Simulation summary

## (11-20) Ga<sub>3</sub>NPSb surface (P3m1, #156), 5.6 Å film
HSE results
calculated minimum direct band gap: 1.079 eV

## (010) Se<sub>3</sub>Y<sub>2</sub> surface (C2/c, #15), 6.0 Å film
HSE results
calculated minimum direct band gap: 2.974 eV

## RbBeF3 (P212121), (001) surface, 12.5 Å film
HSE results
calculated minimum direct band gap: 8.319 eV

## wolframite-type MgWO4 (P2/c), (001) surface, 7.4 Å film
PBE0@PBE results
calculated minimum direct band gap: 5.434 eV
measured: bulk MgWO4 (wolframite, P2/c): band gap = 4.06 eV (direct, optical absorption)